Within RPBE on r2SCAN geometries, a lattice Ga atom given an initial recoil energy in gallium nitride (GaN) (P63mc, No. 186) (wurtzite phase, recoil atom with 4 N bonds, 192-atom simulation cell, 0 K, recoil direction [-0.7 1 -0.3 0.12] at 50° to a bonded neighbour, trajectory missing the Ga atom 3.1 Å ahead by 0.8 Å, one trajectory, 35.7 eV recoil) (remark: not checked against measurements) is found to have a maximum potential energy along the trajectory relative to the perfect crystal of 26.24 eV.
Within r2SCAN molecular dynamics, a lattice As atom given an initial recoil energy in ordered In0.5Ga0.5As (CuAu-type ordered zinc blende, 2 Ga + 2 In nearest neighbours, 144-atom supercell, 0 K, PKA along [1 -0.03 0.14], 47° from the nearest bond, impact parameter 1.8 Å to the Ga atom 4.5 Å ahead along the path, single trajectory at E_PKA = 11.9 eV) is found to have a ΔE_pot at 61.21 fs (relative to the pristine crystal) of 7.07 eV, a ΔE_pot at 93.88 fs (relative to the pristine crystal) of 8.86 eV, a ΔE_pot at 138.45 fs (relative to the pristine crystal) of 9.02 eV, a ΔE_pot at 205.95 fs (relative to the pristine crystal) of 9.31 eV, a ΔE_pot at 303.45 fs (relative to the pristine crystal) of 8.47 eV and a ΔE_pot at 453.45 fs (relative to the pristine crystal) of 8.10 eV.